Calculated properties

r2SCAN meta-GGA predicts that BaW30Al4Ge2B32 (Cmmm) has a magnetic moment of 0.00 μ_B/atom.
r2SCAN+rVV10 gives dizirconium carbide (P-3m1) a density of 6.24 g/cm^3, an energy relative to the most stable decomposition products of 45 meV/atom, a cohesive energy Ec of 7.27 eV/atom and a density of states at the Fermi level of 0.50 per eV per atom.
r2SCAN meta-GGA predicts that CaRh2Si2(103) surface (I4/mmm) has a work function of 3.96 eV.
r2SCAN+rVV10 gives LiMgMnIn13GaAs16 (P1) (remark: the magnetic order is undecided) a maximum atomic magnetic moment μ_max of 3.98 Bohr magnetons, a volume magnetization μ0M of 0.05 T and an abs((N_↑ − N_↓)/(N_↑ + N_↓)) at EF of 83 %.
r2SCAN meta-GGA predicts that KBaTiTaO6 (R3m) has a density of 6.47 g/cm^3 and a cohesive energy Ec of 6.41 eV/atom.
r2SCAN meta-GGA gives Ti4Ga2C3 (R-3m) an E_form of -0.82 eV/atom.
r2SCANh gives Sn7Ge15IrO44(PO4) (P1) a calculated energy band gap of 2.02 eV.
r2SCAN meta-GGA predicts that TbPtGe (Pnma) has a shear modulus of elasticity of 59 GPa and an E-modulus of 153 GPa.
DFT-LDA gives Zr2Mo3C5 (P-6m2) an E_form of -0.50 eV/atom.
r2SCAN+D4 gives TiTe5 (Cmcm) a mean atomic volume of 32.3 Å^3/atom.
r2SCAN meta-GGA gives Zr3AlGe2Si3(011) surface (Cmcm) an E_surf of 1.58 J/m².
r2SCAN+rVV10 gives LiBaMg2MnO4(PO4)2 (P-3) a K0 of 56 GPa.
r2SCAN meta-GGA gives Zr5In7Ga5Sn3 (F222) a mean atomic volume of 20.6 Å^3/atom.
r2SCAN meta-GGA predicts that NdIr2Si2(105) surface (I4/mmm) has a work function of 3.85 eV.
r2SCAN meta-GGA predicts that La2CuAlO6 (P21/c) has a density of 6.88 g/cm^3, an energy relative to the most stable decomposition products of 19 meV/atom and a cohesive energy Ec of 6.15 eV/atom.
r2SCAN meta-GGA predicts that thallium tungstate(110) surface (C2) has an E_surf of 0.18 J/m².
r2SCAN meta-GGA predicts that NiAl6TiO12 (R-3) has a calculated energy band gap of 2.54 eV.
r2SCAN meta-GGA gives the (010) surface of Lu6Sc5AlO18 (Cm) an E_surf of 1.37 J/m².
HSE06 hybrid DFT gives SmEr3S6 (P21/m) (remark: 4f levels left out) a calculated energy band gap of 1.83 eV.
r2SCAN+rVV10 gives Li5InTe3 (Cmcm) a magnetic moment of 0.00 μ_B/atom.
r2SCAN meta-GGA gives TaCoNi2 (Amm2) a shear modulus of elasticity of 110 GPa and an E-modulus of 284 GPa.
HSE06 hybrid DFT gives La2(CN2)3 (C2/m) a calculated direct gap Eg^dir of 3.83 eV.
HSE06 hybrid DFT gives MgInAlS4 (P4122) a calculated energy band gap of 2.83 eV.
r2SCAN meta-GGA gives SnSi2N4(01-12) surface (R-3) (remark: may be polar) an E_surf of 2.36 J/m².